Computed values

PBEsol run on MgCu2SiS4 (I-42m, #121), (100) face, 5.4 Å thin film finished: VBM depth below vacuum = 5.5 eV
HISS run on RhPoBr, neutral bromine vacancy (V(Br)) in a sheet, 36 atoms per supercell finished: VBM depth below vacuum = 4.8 eV
r²SCAN+D3(BJ) run on Ga2SeS (R3m), sheet, 3 layers (remark: doubtful) finished: VBM depth below vacuum = 5.4 eV
r²SCAN run on CsAuSe3 (C2/c, #15), (001) face, 14.1 Å thin film finished: VBM depth below vacuum = 5.1 eV
MS2 run on RbKNaSb (F-43m, #216), (110) face, 14.4 Å thin film finished: VBM depth below vacuum = 2.2 eV
HISS run on PbBi2Po4 (R-3m), sheet, 1 layer finished: VBM depth below vacuum = 5.3 eV
r²SCAN run on ZnAlNO (Pca21, #29), (100) face, 13.7 Å thin film finished: VBM depth below vacuum = 5.6 eV
HSE06 run on ScSeS (P21, #4), (100) face, 7.4 Å thin film (remark: doubtful: the cells may differ in a second way, such as a distortion that only some of them made, so their differences needn't come from the stated change) finished: VBM depth below vacuum = 5.4 eV
HSE06+D3 run on SnPtS2Se2 (Cm), sheet, 1 layer (remark: doubtful) finished: VBM depth below vacuum = 6.0 eV
mBEEF run on CsHSe (P21/m), (100) surface, 9.5 Å film finished: VBM depth below vacuum = 4.5 eV
HSE06 run on K3BiO4 (P-1), (110) surface, 7.6 Å film finished: VBM depth below vacuum = 5.3 eV
r²SCAN run on NaLiTe (Pnma, #62), (010) face, 9.1 Å thin film finished: VBM depth below vacuum = 4.8 eV